First-principles data

HSE06//r2SCAN+rVV10 predicts that the reaction O(surface) + Cl2(g) → 2 Cl(surface) + 1/2 O2(g) on initially bare rutile SnO2(110), after replacing 7.0 O per nm² by 2 Cl each (1.29 nm² cell) (remark: not checked against measurements; a rebuilt layer, which a real surface needn't reach; sensitive to the slab's thickness) has a cumulative average reaction energy up to this coverage, starting from zero of -0.04 eV.

B2GP-PLYP-D3(BJ)//ωB97X-D3(BJ) gives the gas-phase dissociative electron attachment e⁻ + AlMe2I → AlMeI⁻ + CH3 (remark: not checked against measurements) a thermochemical onset at 0 K of 1.70 eV.